Calculated properties

Within rev-vdW-DF2, the reaction Ru(C2H5)Cp(CO)2* → Ru(C2H4)Cp(CO)2* + H* on Ru(0001) precovered with 1.9 (Cp) per nm² (1.59 nm² cell) (remark: this method missed its lab check on clean surfaces' barriers) is found to have an E$_{TS}$ − E$_{IS}$, with the adsorbed reactant as initial state of 0.91 eV, a transition-state energy referenced to the vapor-phase reactant of -1.89 eV and a change in apparent activation energy relative to the clean surface, both measured from the gas phase of 0.22 eV.